DFT results

Q: What does hybrid DFT (HSE06) give for gahnite (zinc aluminate)?
A: The computed band gap is 6.04 eV.

Task: estimate the DFT (r2SCAN) result for rhombohedral RbZn$_{4}$P$_{3}$ (space group R$\bar{3}$m).
Answer: computed band gap 0.68 eV

Q: What does DD-RSH-CAM with spin-orbit coupling give for rhombohedral InGeSe (space group R$\bar{3}$m)?
A: The computed band gap is 0.91 eV.

Q: What does hybrid DFT (HSE06) give for rhombohedral Y$_{2}$CSe (space group R$\bar{3}$m)?
A: The computed band gap is 0.34 eV.

Q: What does hybrid DFT (HSE06) give for cubic Ca$_{2}$Pd$_{6}$Be (space group Fm$\bar{3}$m)?
A: The computed band gap is 0.00 eV.

Q: What does hybrid DFT (HSE06) give for tetragonal Mg$_{2}$HgZn$_{2}$Se$_{5}$ (space group I$\bar{4}$m2)?
A: The computed band gap is 1.88 eV.

Task: estimate the r2SCANh result for rhombohedral Mg$_{4}$TeSe$_{3}$ (space group R$\bar{3}$m).
Answer: computed band gap 1.49 eV

Task: estimate the hybrid DFT (HSE06) result for MgTiN2 (space group I41/amd).
Answer: computed band gap 0.75 eV

Task: estimate the HSEsol result for tetragonal Mg$_{23}$HgZn$_{8}$Te$_{32}$ (space group P$\bar{4}$2m).
Answer: computed band gap 2.62 eV

Q: What does r2SCANh give for YHg8Zn7O16 (space group C2/m)?
A: The computed band gap is 0.00 eV.

Q: What does hybrid DFT (HSE06) give for monoclinic NaGaGeS$_{4}$ (space group P2$_{1}$/c)?
A: The computed band gap is 3.82 eV.

Q: What does hybrid DFT (HSE06) give for orthorhombic Y$_{4}$OsTe (space group Pnma)?
A: The computed band gap is 0.00 eV.

Task: estimate the r2SCANh result for Zn8HfGe7Te8O48 (space group P312).
Answer: computed band gap 3.75 eV

Q: What does DFT (r2SCAN) give for tetragonal Sr$_{5}$Bi$_{2}$O$_{2}$ (space group P4/mmm)?
A: The computed band gap is 0.98 eV.

Task: estimate the hybrid DFT (HSE06) result for orthorhombic Lu$_{2}$Se$_{2}$S (space group Fddd).
Answer: computed band gap 2.05 eV

Q: What does hybrid DFT (HSE06) give for AgCuZnSiTe4 (space group I-4)?
A: The computed band gap is 0.95 eV.

Q: What does hybrid DFT (HSE06) give for monoclinic Sr$_{3}$IrO$_{6}$ (space group P2$_{1}$/c)?
A: The computed band gap is 1.96 eV.

Task: estimate the r2SCANh result for tetragonal CaCd$_{7}$Be$_{8}$O$_{16}$ (space group I$\bar{4}$).
Answer: computed band gap 2.95 eV

Q: What does hybrid DFT (HSE06) give for PbO (space group P4/nmm)?
A: The computed band gap is 2.60 eV.
In the lab, it shows a band gap of 1.9 eV (litharge (α, tetragonal)).

Q: What does hybrid DFT (HSE06) give for tetragonal Mg$_{23}$Zn$_{8}$FeTe$_{32}$ (space group P$\bar{4}$2m)?
A: The computed band gap is 2.73 eV.

Q: What does DFT (r2SCAN) give for Ca2VO4Br (space group Pbcm)?
A: The computed band gap is 3.21 eV.

Task: estimate the GW (G0W0@r2SCAN) result for rhombohedral Pr$_{3}$DyO$_{6}$ (space group R$\bar{3}$) (remark: 4f levels left out).
Answer: computed band gap 5.79 eV

Q: What does G0W0 with spin-orbit coupling give for tetragonal MgHgTe$_{2}$ (space group P$\bar{4}$m2)?
A: The computed band gap is 1.46 eV.

Q: What does hybrid DFT (HSE06) give for rutile tin dioxide?
A: The computed band gap is 2.82 eV.
In experiments on it, the band gap is 3.5 eV (n-type electrode).